Simulation summary

With DFT (r2SCAN), we obtain for an O atom (bonded to 3 In and 1 Ga; 3.11 Å from the defect) at interstitial H (charge -1; as a hydroxyl; nearest metals In at 2.5 Å, In at 2.6 Å, In at 2.7 Å, In at 2.7 Å and In at 3.0 Å) in amorphous In-Ga-Zn oxide (In:Ga:Zn = 10:1:1) (remark: such values missed their lab check; a learned potential made the glass; it may ionize in a larger cell; metals trap two of the electrons, and in HSE06 such forms are almost never as stable as charge +1; includes a lasting rearrangement of the glass) a nuclear quadrupole coupling constant C_Q of ¹⁷O of -2.34 MHz and an EFG asymmetry parameter η of 0.21. Calculations on the product complex of the gas-phase protolysis Rh(EtCp)(chd) + CH3OH → Rh(CH3O)(chd) + EtCpH (singlet; EtCpH: 1-ethylcyclopentadiene, chd: 1,3-cyclohexadiene) with PBE0-D3(BJ)//ωB97X-D3(BJ) (remark: not checked against measurements) yield a relative enthalpy ΔH at 298 K (isolated reactants taken as zero) of 91.2 kJ mol⁻¹. With PBEsol on HSE06 geometries, we obtain for Mg_Al-Ga_Al in α-Al2O3 (space group R-3c) (charge +1, spin 1, about C1 symmetry, nucleus: Mg with 6 O at 1.94 to 2.34 Å, part of the defect, 2.34 Å from the atom with the most spin) (remark: the isotropic part lacks core polarization) a ²⁵Mg isotropic hyperfine coupling constant of 0.73 MHz and a ²⁵Mg axial hyperfine parameter b (A∥ = a + 2b) of -0.25 MHz. Calculations on interstitial O near the interface of amorphous ZrO2 on amorphous Al2O3 (5.3 Å into the amorphous ZrO2 from interface 1, bonded to 3 Zr at charge +2, bonded to 3 Zr at charge -2) with TASK (remark: one site in one model; a metastable level in HSE06; not converged with the cell's size; its depth differs with its charge; the same calculation in HSE06 missed its lab check) yield an E_t − E_v (-1/-2), a-ZrO2 of 1.16 eV. Calculations on Ga_Si-As_Si in 4H-SiC (4H polytype, charge 0, on the Si site with 4 C at 1.88 to 1.89 Å and the Si site with 4 C at 1.89 to 1.90 Å, atom: As with 4 C at 1.89 to 1.93 Å, part of the defect) with PBEsol ΔSCF on r2SCAN geometries (remark: such values missed their lab check) yield an As 3d core-level binding energy shift relative to substitutional As on the Si site in charge state +1 of -0.49 eV. With RPBE//r2SCAN+rVV10, we obtain for the reaction HF(g) → HF(surface, split or whole) on rutile-type GeO2(110) slab with 1.9 HF per nm² adsorbed on its originally bare surface (1.07 nm² cell) (remark: not checked against measurements; sensitive to the slab's thickness) a mean energy change of the reaction on going from zero to this coverage of -1.09 eV and an average reaction energy from 0.9 per nm² to this coverage of -1.08 eV. Calculations on layered hexagonal phase of AlN containing boron at 4.17% and lanthanum at 4.17% of the cation sites, constrained to stay flat (stress-free, one quasi-random Al44B2La2N48 cell) with HSE06 on r2SCAN+rVV10 geometries (remark: not checked against measurements) yield a valence-band maximum relative to that of the wurtzite phase, aligned at the anions of 0.84 eV and a conduction band edge position relative to the wurtzite conduction band edge, aligned at the anions of -0.22 eV. With a mean-field microkinetic model on RPBE//rev-vdW-DF2 (worse than guessing on published processes), we obtain for Mo thermal ALD on Mo(321) with MoOCl4 as the precursor and Al(CH3)3 as the co-reactant (doses: 10 Pa for 2 s then 100 Pa for 10 s, with 5 s purges) (remark: this model missed its lab check; every site acts as a step edge in the model; saturation is unsure, as dense layers rebuild the surface; no growth of Mo, with solid C favoured; that may be false, as this functional puts deposition too far uphill) a net Mo gain per ALD cycle at a substrate temperature of 200 °C of 0.00 atoms/nm². With hybrid DFT (HSE06), we obtain for Ge on Zr's site next to Sr on Zr's site in monoclinic ZrO2 (space group P21/c) (charge -1, spin 1/2, about C1 symmetry, nucleus: Zr with 7 O at 2.07 to 2.21 Å, 2.16 Å from the atom with the most spin) (remark: this charge is never the stable one; the sign means little, as η is near 1) a ⁹¹Zr quadrupole coupling constant C_Q of -23.8 MHz and an EFG asymmetry parameter η of 0.90. Calculations on Zr_Y-Ca_Y in cubic Y2O3 (space group Ia-3) (charge +1, spin 1/2, on the Y site with 6 O at a mean 2.28 Å and the Y site with 6 O at a mean 2.28 Å, about C1 symmetry, nucleus: Ca with 6 O at 2.34 to 2.50 Å, part of the defect, 2.5 Å from the atom with the most spin) with hybrid DFT (HSE06) (remark: the isotropic part lacks core polarization) yield a principal ⁴³Ca hyperfine coupling smallest in magnitude of -0.34 MHz, a ⁴³Ca hyperfine tensor eigenvalue of intermediate absolute value of 1.19 MHz and a Ca-43 hyperfine principal value with the largest modulus of 1.29 MHz. Calculations on an O atom (in C9H21O3Ti; bonded to C and Ti; one of 2 alike) of the adsorbed product of the step O-H* + Ti(OiPr)4 → O-Ti(OiPr)3* + iPrOH on hydroxylated wurtzite ZnO(0001) (5.6 bridging OH/nm²) (coverage 0.92 per nm²) with HSE06 ΔSCF on r2SCAN+rVV10 geometries (remark: its lab check passed, but had no case like this; the slab has an unscreened polarization field; the slab's own field lowers the top's lines by roughly 0.2 eV against the substrate's; the product may have lower forms) yield an O 1s core ionization energy (relative to the vacuum level of the surface with no adsorbate, calibrated using one experimental peak) of 533.29 eV and an O 1s chemical shift referenced to the substrate's own O 1s line of 0.18 eV. With ωB97M-V//r2SCAN+rVV10, we obtain for the etch step (*O)2SiF2 + CF3(g) → (*O)SiF2(CF3) + *O• (CF3• breaking the Si-O back bond, from the Si side) on α-quartz SiO2(0001) surface with a coverage of 9.7 F per nm² (1.44 nm² cell) (remark: r2SCAN+rVV10 missed its lab check on barriers; semilocal DFT tends to lower or remove radicals' barriers) an activation energy E_a, referenced to the adsorbed state of 2.82 eV, an apparent activation barrier relative to the separated reactants of 2.66 eV, a barrier height for the reverse reaction of 0.25 eV and a largest cumulative energy rise between any state and a later one on the reaction pathway of 2.82 eV. Calculations on polar orthorhombic (space group No. 29) HfO2 co-substituted with La (3.12% of cation sites) and Y (3.12% of cation sites) plus compensating O-site vacancies (1.56% of O sites) (stress-free, one quasi-random Hf30LaYO63 cell, uniform polarization reversal with the polar and spacer layers swapping roles) with DFT (LDA) (remark: not checked against measurements) yield an energy difference between the reversed and initial states at fixed dopant positions of 20.9 meV per formula unit and a switched charge density along c divided by two (P_s) of 51.2 μC/cm². With DFT (r2SCAN), we obtain for a Zn atom (bonded to 3 O and 1 H; to 4 O without the defect; 1.67 Å from the defect) at an O vacancy holding one H (charge +1; as H on metal; the missing O was bonded to 1 Ga and 3 Zn; nearest metals Zn at 2.0 Å, Zn at 2.2 Å, Ga at 2.3 Å, Zn at 2.7 Å and Zn at 3.3 Å) in non-crystalline In–Ga–Zn oxide with [In]:[Ga]:[Zn] = 2:1:2 (remark: not checked against measurements; a learned potential made the glass; without the cell's charged background, about 0.2 eV higher per unit of positive charge; with the core hole its sign may differ) a Zn 1s binding energy shift in the initial-state approximation, relative to the Zn mean in the pristine film of 0.11 eV and an initial-state chemical shift of the Zn 1s XPS binding energy from the same atom's defect-free value of 0.26 eV. Calculations on a C atom (in C2H6In; bonded to 3 H and In; one of 2 alike) of the adsorbed product of the step O-H* + InMe3 → O-InMe2* + CH4 on hydroxylated hexagonal La2O3(0001) (10.0 OH/nm²) (coverage 0.83 per nm²) with r2SCAN ΔSCF on r2SCAN+rVV10 geometries (remark: not checked against measurements; one of several forms of this termination; the surface is metastable, as it has a lower form; the product may have lower forms; a little less sure, as it converged slowly) yield a C 1s CLS (ref.: C bonded to 3 H and In in InMe3 gas) of -1.35 eV and a final-state contribution to the C 1s core-level shift vs. C bonded to 3 H and In in gas-phase InMe3 of -1.02 eV. With RPBE ΔSCF on r2SCAN+rVV10 geometries, we obtain for a surface Ti atom (bonded to H and 9 Ti; 0.1 Å below the adsorbate-free surface's top heavy atom) beside reacted EtOH (split into C2H5O (on Ti) and H (on Ti)) on bare Ti(0001) slab (coverage 0.84 per nm²) (remark: its lab check passed, but had no case like this; other products may be lower) a binding energy of the Ti 2p3/2 photoemission line (zero at the Fermi level, calibrated using one measured line) of 453.63 eV and a Ti 2p3/2 chemical shift referenced to the substrate's own Ti 2p3/2 line of -0.10 eV.